Calculations on thermal PtSi ALD on PtSi(011) (Si termination, b < a < c) with Pt(CH2CHCH2)2 precursor followed by Si2H6 co-reactant (doses: 10 Pa for 2 s then 100 Pa for 10 s, with 5 s purges) with a mean-field microkinetic model on optB88-vdW//rev-vdW-DF2 (worse than guessing on published processes) (remark: this model missed its lab check; growth from the precursor alone may be false; the model has no sink for the precursor's carbon, so any that stays limits growth; saturation is unsure, as dense layers rebuild the surface; a dose's limit may be the assumed depth at some temperatures; near this end, the deposit may be partly another silicide or the metal) yield a bottom of the ALD process temperature window, scan of 50–400 °C of 100 °C.